DFT-HSE06 run on La2ZnMoO6 (P-1) finished: calculated E_gap = 1.9 eV
DFT-r2SCAN run on Fr2TaPo3O12 (R-3m) finished: calculated E_gap = 0.0 eV
DFT-HSE06 run on hexagonal NpHBr2 (No. 194) finished: calculated E_gap = 3.3 eV
DFT-r2SCAN run on monoclinic Pt6CoFe3 (No. 11) finished: calculated E_gap = 0.0 eV
DFT-HSE06 run on orthorhombic ZnMgBaS3 (No. 63) finished: calculated E_gap = 3.2 eV
DFT-HSE06 run on rhombohedral In3PdK3O8 (No. 166) finished: calculated E_gap = 3.1 eV
DFT-r2SCAN run on Ag6Zn6Bi (Immm) finished: calculated E_gap = 0.0 eV
DFT-HSE06 run on triclinic AgRb2AsS4 (No. 2) finished: calculated E_gap = 2.7 eV
DFT-r2SCAN run on tetragonal Cu3Ti2 (No. 129) finished: calculated E_gap = 0.0 eV
DFT-HSE06 run on LiCo5S8 (F-43m) finished: calculated E_gap = 0.0 eV
DFT-HSE06 run on cubic ZrHfSr2O6 (No. 225) finished: calculated E_gap = 5.1 eV
GW (G0W0 from r²SCAN) run on orthorhombic ZnCaBaP2 (No. 36) finished: calculated E_gap = 1.4 eV